{"formula": "CoFe₂Mn", "sg": "P4/mmm", "xc": "PBEsol", "lowest optical phonon frequency at Γ (imaginary shown as negative) [cm^-1]": 125.6}
{"formula": "NbO₆Pb₂Ru", "sg": "P4/mmm", "case": "at 1.5 GPa", "xc": "optB88-vdW", "average DOS within approximately ±0.2 eV of the Fermi level [states/eV per atom]": 0.346, "spin polarization P close to the Fermi level [%]": -3.45, "largest atomic spin magnetic moment [μB]": 0.307}
{"formula": "TiZr", "sg": "Pm3̄m", "case": "on the lattice of ZrRh", "xc": "PBE", "average DOS within approximately ±0.2 eV of the Fermi level [states/eV per atom]": 1.754, "mean carrier speed at the Fermi energy [10⁵ m/s]": 3.606}
{"formula": "Al₂In₂OS₅", "sg": "C2", "case": "+2% uniaxial strain along [100]", "xc": "r2SCAN", "computed E_g [eV]": 1.16}
{"formula": "Al₂GaInN₄", "sg": "P4̄m2", "xc": "LDA", "volume [Å³/atom]": 11.6}
{"formula": "AlAsGaSb", "sg": "P3m1", "case": "+0.8% biaxial strain in the (0001) plane", "xc": "PBE", "out-of-plane strain ε_⊥ for the (0001) orientation [%]": -0.310}
{"formula": "MoSSe", "case": "freestanding sheet", "xc": "PBEsol", "lowest optical phonon frequency at Γ (imaginary shown as negative) [cm^-1]": 122.8}
{"formula": "Cu₂GaO₄Sc", "sg": "P3̄m1", "xc": "PBE", "computed E_g [eV]": 0.87}
{"formula": "BaHfO₆Sc₂", "sg": "P4/mmm", "xc": "PBEsol", "formation energy [eV atom⁻¹]": -2.98}
{"formula": "KCoGe2O6", "sg": "C2/c", "xc": "PBE+U", "formation energy [eV atom⁻¹]": -1.89}
{"formula": "Ga₄Mn", "sg": "Im3̄m", "xc": "RPBE", "net magnetic moment μ [μB per atom]": 0.00}
{"formula": "AgAu₂Cu₃Sn₂", "sg": "Amm2", "xc": "MACE-MPA-0 (machine-learned potential)", "lowest optical phonon frequency at Γ (imaginary shown as negative) [cm^-1]": 33.28}
{"formula": "MoReTe₄", "sg": "P6̄m2", "xc": "LDA", "density of states at the Fermi energy [states/eV per atom]": 0.629, "largest atomic spin magnetic moment [μB]": 0.000}
{"formula": "KO₃W", "sg": "Pm3̄m", "xc": "r2SCAN", "volume [Å³/atom]": 12.1}
{"formula": "ReS₃SeW", "sg": "P3m1", "xc": "LDA", "average DOS within approximately ±0.2 eV of the Fermi level [states/eV per atom]": 0.388}
{"formula": "Bi₂MnV", "sg": "P3̄m1", "xc": "SevenNet-0 (machine-learned potential)", "volume [Å³/atom]": 23.0}
{"formula": "AsGa₂P", "sg": "P3m1", "measured": "GaP0.5As0.5 (alloy, F-43m): smallest direct gap = 2.04 eV (polycrystal, 1e+17 carriers per cm³, 300 K, electroreflectance)", "xc": "GW (G0W0@PBE)", "computed lowest direct band-gap energy E_dir [eV]": 1.562}
{"formula": "AlCuO₆Ti₂", "sg": "R3", "xc": "PBE", "remark": "doubtful", "harmonic average of the effective mass of holes over crystal directions [m_e]": 4.862}
{"formula": "BrCu₂I", "sg": "R3m", "xc": "PET-OMat-S (machine-learned potential)", "formation energy [eV atom⁻¹]": -0.29}
{"formula": "Co₃Ge₂SiTi₃", "sg": "P6̄2m", "xc": "PW91", "net magnetic moment μ [μB per atom]": 0.08}
{"formula": "Si₈Ti₃Zr", "sg": "Amm2", "case": "+1.6% uniaxial strain along [010]", "xc": "PBEsol", "average DOS within approximately ±0.4 eV of the Fermi level [states/eV per atom]": 0.297, "total energy per atom referenced to zero strain [meV per atom]": 2.501, "σ (uniaxial, tension positive) [GPa]": 3.510}
{"formula": "AlGaO₆Sc₂", "sg": "Cm", "case": "-1% uniaxial strain along [010]", "xc": "r2SCAN", "lattice parameter a [Å]": 11.82, "b lattice parameter [Å]": 3.025, "unit cell dimension c [Å]": 6.370, "mass per unit volume [g/cm³]": 4.304, "⟨d_NN⟩ [Å]": 1.917, "minimum first-shell distance around Sc [Å]": 1.960}
{"formula": "rutile-type chromium(IV) oxide", "measured": "formation enthalpy = -598 kJ/mol (298 K)", "xc": "PW91", "remark": "doubtful: it includes the strain energy of another functional's geometry", "formation energy [eV atom⁻¹]": -2.04}
{"formula": "Mo₂SSe₇W₂", "sg": "P3m1", "case": "-1.5% biaxial strain in the (0001) plane, other dimensions held", "xc": "GFN1-xTB (tight binding)", "harmonic average of the effective mass of holes over crystal directions [m_e]": 1.307, "total energy per atom referenced to zero strain [meV per atom]": 5.022, "average of the two in-plane principal stresses (tension taken as positive) [GPa]": -2.899}